formula  symmetry  case  theory  calculated band gap [eV]
β-yttrium disilicate  #12  biaxially strained by +1.5% in the (100) plane, cell otherwise fixed  GLLB-SC  8.8